Computed values

At the r2SCAN+rVV10 level, the (100) Sr2ScO3Cl surface [C2/m, No. 12] shows a surface energy of 0.43 J/m2.
At the r2SCAN+rVV10 level, WSi2O7 [P21, No. 4] shows a net magnetic moment of 0.00 μB/atom.
At the DFT-r2SCAN level, TaFe4Si [Cmc21, No. 36] shows a net magnetic moment of 1.45 μB/atom.
According to DFT-r2SCAN, NiGe4 [R-3m, No. 166] has a density of 6.18 g/cm³, an energy above competing phases of 51 meV/atom, a cohesive energy of 4.09 eV/atom and a states at Fermi level of 0.19 per eV per atom.
At the r2SCAN+rVV10 level, Mg2HfAs [Pmm2] shows a formation energy of -0.52 eV/atom.
At the r2SCAN+rVV10 level, PtAu2O5 [P21/c] shows a density of 10.88 g/cm³, an energy above competing phases of 45 meV/atom and a cohesive energy of 3.81 eV/atom.
At the DFT-r2SCAN level, NbMn3Al8 [Pmmm, No. 47] shows a computed band gap of 0.00 eV.
According to r2SCAN+U, Ba3VO4(PO4) [R3m] has a density of 5.18 g/cm³ and an energy above competing phases of 6 meV/atom.
According to DFT-r2SCAN, KBa2BiFe4O10 [P63mc, No. 186] has a largest atomic moment of 3.67 μB, a magnetisation of 0.00 T and a lead of parallel spins over the best other order of -466 meV per magnetic atom.
At the DFT-r2SCAN level, Al2Sb [I4/mmm] (no spin) shows a density of 4.23 g/cm³, a cohesive energy of 3.01 eV/atom and a states at Fermi level of 0.379 per eV per atom.
At the r2SCAN+U level, La5Ni3Fe3O18 [Cm, No. 8] shows a density of 6.50 g/cm³, an energy above competing phases of 53 meV/atom and a states at Fermi level of 0.13 per eV per atom.
According to r2SCAN+U, Ni2Ga2O5 [Cmcm, No. 63] has a formation energy of -1.76 eV/atom.
At the DFT-r2SCAN level, MnCoAs [P-62m, No. 189] shows a bulk modulus of 135 GPa.
At the DFT-r2SCAN level, Ba3ScPtBi4 [Cm, No. 8] (treated as non-magnetic) shows a volume of 35.4 Å³/atom.
According to DFT-r2SCAN, Ba4HfIr2O12 [R-3m, No. 166] has a volume of 14.1 Å³/atom.
At the r2SCAN0 level, RbLiCl2 [Cmcm, No. 63] shows a volume of 26.6 Å³/atom.